compound & space group & functional & result \\
\hline
Sc4Pt5Zn intermetallic & P4/mmm & r2SCAN meta-GGA & mean net atomic charge of Sc from Bader analysis 1.69 e; mean net atomic charge of Pt from Bader analysis -1.46 e; mean net atomic charge of Zn from Bader analysis 0.55 e \\
lithium barium ruthenium oxide (LiBa3Ru2O9) & Cmcm & r2SCAN meta-GGA & mean net atomic charge of Li from Bader analysis 0.91 e; mean net atomic charge of Ba from Bader analysis 1.62 e; mean net atomic charge of Ru from Bader analysis 2.07 e; mean net atomic charge of O from Bader analysis -1.10 e \\
Ca3Ag3Au2 & P-62m & r2SCAN meta-GGA & mean net atomic charge of Ca from Bader analysis 1.41 e; mean net atomic charge of Ag from Bader analysis -0.56 e; mean net atomic charge of Au from Bader analysis -1.28 e \\
niobium ruthenium zinc boride (Nb2Ru5ZnB2) & P4/mbm & r2SCAN meta-GGA & mean net atomic charge of Nb from Bader analysis 1.39 e; mean net atomic charge of Ru from Bader analysis -0.49 e; mean net atomic charge of Zn from Bader analysis 0.20 e; mean net atomic charge of B from Bader analysis -0.26 e \\
Au5Al2Bi intermetallic & Immm & r2SCAN meta-GGA & mean net atomic charge of Au from Bader analysis -0.91 e; mean net atomic charge of Al from Bader analysis 1.99 e; mean net atomic charge of Bi from Bader analysis 0.57 e \\
cesium erbium tantalum bromide (CsErTa6Br18) & P-31c & r2SCAN+rVV10 & mean net atomic charge of Cs from Bader analysis 0.89 e; mean net atomic charge of Er from Bader analysis 2.04 e; mean net atomic charge of Ta from Bader analysis 1.27 e; mean net atomic charge of Br from Bader analysis -0.59 e \\
antiperovskite PbLa3C & - & r2SCAN meta-GGA & mean net atomic charge of La from Bader analysis 1.33 e; mean net atomic charge of Pb from Bader analysis -1.97 e; mean net atomic charge of C from Bader analysis -2.04 e \\
Mn2FeGa intermetallic & Fm-3m & r2SCAN meta-GGA & mean net atomic charge of Mn from Bader analysis 0.30 e; mean net atomic charge of Fe from Bader analysis -0.21 e; mean net atomic charge of Ga from Bader analysis -0.39 e \\
MgPd2Pt5 & I4/mmm & r2SCAN meta-GGA & mean net atomic charge of Mg from Bader analysis 1.66 e; mean net atomic charge of Pd from Bader analysis 0.09 e; mean net atomic charge of Pt from Bader analysis -0.37 e \\
MgMo2O10P2 & P1 & r2SCAN+U & mean net atomic charge of Mg from Bader analysis 1.78 e; mean net atomic charge of Mo from Bader analysis 2.42 e; mean net atomic charge of P from Bader analysis 3.89 e; mean net atomic charge of O from Bader analysis -1.44 e \\
copper selenite & P21/c & r2SCAN+U & mean net atomic charge of Cu from Bader analysis 1.30 e; mean net atomic charge of Se from Bader analysis 2.07 e; mean net atomic charge of O from Bader analysis -1.12 e \\
Mo2Cs3O6F3 & P63/mmc & r2SCAN meta-GGA & mean net atomic charge of Cs from Bader analysis 0.92 e; mean net atomic charge of Mo from Bader analysis 2.76 e; mean net atomic charge of O from Bader analysis -0.99 e; mean net atomic charge of F from Bader analysis -0.78 e \\
Mg6GaBi3 intermetallic & Pbam & r2SCAN+rVV10 & mean net atomic charge of Mg from Bader analysis 1.48 e; mean net atomic charge of Ga from Bader analysis -2.24 e; mean net atomic charge of Bi from Bader analysis -2.22 e \\
Pd2Au2Zn intermetallic & C2/m & r2SCAN meta-GGA & mean net atomic charge of Pd from Bader analysis -0.09 e; mean net atomic charge of Au from Bader analysis -0.24 e; mean net atomic charge of Zn from Bader analysis 0.65 e \\
ReBrCl6 & C2/c & r2SCAN+rVV10 & mean net atomic charge of Re from Bader analysis 1.98 e; mean net atomic charge of Br from Bader analysis 0.20 e; mean net atomic charge of Cl from Bader analysis -0.36 e \\
C9H12N4O & P-1 & r2SCAN+rVV10 & mean net atomic charge of C from Bader analysis 0.48 e; mean net atomic charge of H from Bader analysis 0.11 e; mean net atomic charge of O from Bader analysis -1.27 e; mean net atomic charge of N from Bader analysis -1.10 e \\